Calculated properties

Calculations on Cl at an interstitial site in YAG (Y<sub>3</sub>Al<sub>5</sub>O<sub>12</sub>) (Ia-3d) (Δμ<sub>i</sub> = 0 for all elements, relative to the elemental phases) with HSE (remark: a lower state may be missing; not checked against measurements) yield a formation energy E<sub>f</sub> of the defect with charge +3 for a Fermi level at the top of the valence band of 0.41 eV and a formation energy E<sub>f</sub> of the defect with charge +1 for a Fermi level at the top of the valence band of 2.84 eV.
Calculations on B incorporated on the O sublattice in ordered Hf<sub>0.5</sub>Zr<sub>0.5</sub>O<sub>2</sub> (Cmmm) (at the 4j Wyckoff position with 2 Hf and 1 Zr nearest neighbors averaging 2.10 Å, under the most favorable growth conditions for the defect, Δμ_B = -0.18 eV and Δμ_O = -4.2 eV with respect to the pure elements) with r2SCAN with HSE06 band edges (remark: the host itself is unstable; the chemical potentials are unsure; not checked against measurements) yield a formation energy E<sub>f</sub> of the defect with charge -2 for a Fermi level at the top of the valence band of 13.30 eV and a formation energy E<sub>f</sub> of the defect with charge -3 for a Fermi level at the top of the valence band of 17.31 eV.